First-principles data

Q: What does MACE-MPA-0 (machine-learned potential) give for Ba2PbHfO6 (space group Fm-3m)?
A: The lowest optical-branch frequency at the BZ center (negative for an imaginary mode) is -92.57 cm-1.

Task: estimate the PBEsol result for w-BN (space group P63mc) (uniaxial strain ∥ [0001]: +3%).
Answer: lowest optical-branch frequency at the BZ center (negative for an imaginary mode) 463.5 cm-1 and average ε_∞ 4.699
As measured, unstrained BN (phase not stated) has an electronic permittivity of 4.5 (optical dielectric constant).

Task: estimate the PBEsol result for calcite-type ScBO3 (space group R-3c).
Answer: lowest optical-branch frequency at the BZ center (negative for an imaginary mode) 175.2 cm-1, average ε_∞ 3.954, polarization-averaged long-wavelength refractive index 1.988 and birefringence Δn (n_e − n_o) -0.095
Measurements on ScBO3 (R-3c) find a refractive index of 1.872 (calcite type, in the basal plane).

Task: estimate the GFN1-xTB (tight binding) result for SiC (space group R-3m) (uniaxial strain ∥ [11-20]: -0.8%).
Answer: lowest optical-branch frequency at the BZ center (negative for an imaginary mode) 202.4 cm-1

Q: What does MACE-MPA-0 (machine-learned potential) give for CeTi2Ge2Sb (space group P4mm)?
A: The lowest optical-branch frequency at the BZ center (negative for an imaginary mode) is 56.23 cm-1.

Task: estimate the PET-OMat-S (machine-learned potential) result for TiCoRu3Si10 (space group R3m).
Answer: lowest optical-branch frequency at the BZ center (negative for an imaginary mode) 59.35 cm-1

Task: estimate the PBE result for matlockite (PbFCl) ((001) biaxial strain, ε = +3%).
Answer: lowest optical-branch frequency at the BZ center (negative for an imaginary mode) 16.81 cm-1, average ε_∞ 4.495, polarization-averaged long-wavelength refractive index 2.120 and birefringence Δn (n_e − n_o) -0.069
Measurements on unstrained PbFCl (matlockite, P4/nmm) find a refractive index of 2.1 (at 589 nm).

Q: What does MACE-MPA-0 (machine-learned potential) give for WMoO6 (space group P4mm) (external pressure of 1.5 GPa)?
A: The lowest optical-branch frequency at the BZ center (negative for an imaginary mode) is -101.4 cm-1.

Q: What does PET-OMAD-S (machine-learned potential) give for WSe3 (space group P21/c)?
A: The lowest optical-branch frequency at the BZ center (negative for an imaginary mode) is 29.15 cm-1.

Task: estimate the PBEsol result for KMgYN2 (space group P-4m2) (external pressure of 1 GPa).
Answer: lowest optical-branch frequency at the BZ center (negative for an imaginary mode) 51.64 cm-1, average ε_∞ 4.886 and polarization-averaged long-wavelength refractive index 2.210

Q: What does PET-OMAD-S (machine-learned potential) give for In2Bi (space group P6/mmm)?
A: The lowest optical-branch frequency at the BZ center (negative for an imaginary mode) is -39.37 cm-1.

Q: What does PBE give for zinc-blende BP (space group F-43m) (+2.4% biaxial strain in the (001) plane)?
A: The lowest optical-branch frequency at the BZ center (negative for an imaginary mode) is 766.9 cm-1 and the average ε_∞ is 9.242.
When unstrained BP (zinc-blende, F-43m) is measured, the electronic permittivity is 8.2.

Task: estimate the PBE+D3(BJ) result for 2H-SnS2 ((0001) biaxial strain, ε = -0.5%).
Answer: lowest optical-branch frequency at the BZ center (negative for an imaginary mode) 203.0 cm-1

Q: What does PBE give for thortveitite-type Mg2As2O7 (space group C2/m)?
A: The lowest optical-branch frequency at the BZ center (negative for an imaginary mode) is -102.8 cm-1.

Task: estimate the MACE-MPA-0 (machine-learned potential) result for PtIrSi (space group F-43m).
Answer: lowest optical-branch frequency at the BZ center (negative for an imaginary mode) 159.7 cm-1

Q: What does SevenNet-0 (machine-learned potential) give for CaCd2As2 (space group P-3m1) (under biaxial strain of -1.5% in the (0001) plane, other dimensions fixed)?
A: The lowest optical-branch frequency at the BZ center (negative for an imaginary mode) is 59.84 cm-1.

Q: What does PBEsol give for a 2D form of Mg2H2O3 (+0.75% in-plane biaxial strain)?
A: The lowest optical-branch frequency at the BZ center (negative for an imaginary mode) is 134.6 cm-1.

Task: estimate the PBEsol+D3(BJ) result for cadmoselite (CdSe) (uniaxial strain ∥ [0001]: -1%).
Answer: lowest optical-branch frequency at the BZ center (negative for an imaginary mode) 20.61 cm-1

Q: What does SevenNet-0 (machine-learned potential) give for MoAlB3 (space group Cm)?
A: The lowest optical-branch frequency at the BZ center (negative for an imaginary mode) is 179.4 cm-1.

Q: What does PET-OMAD-S+D3(BJ) (machine-learned potential) give for InGaAlN3 (space group Cm)?
A: The lowest optical-branch frequency at the BZ center (negative for an imaginary mode) is 128.6 cm-1.

Q: What does PBEsol give for AlB2-type ScB2 (uniaxial strain ∥ [1-100]: -1.5%, transverse dimensions constant)?
A: The lowest optical-branch frequency at the BZ center (negative for an imaginary mode) is 432.1 cm-1.

Q: What does PBE give for WC-type MoN (space group P-6m2)?
A: The lowest optical-branch frequency at the BZ center (negative for an imaginary mode) is 479.6 cm-1.

Task: estimate the Tersoff (force field) result for Ge5Si (space group P3m1) (external pressure of 1.5 GPa).
Answer: lowest optical-branch frequency at the BZ center (negative for an imaginary mode) 94.20 cm-1

Q: What does PBEsol give for Sc3InAl2N6 (space group Cm)?
A: The lowest optical-branch frequency at the BZ center (negative for an imaginary mode) is 137.7 cm-1.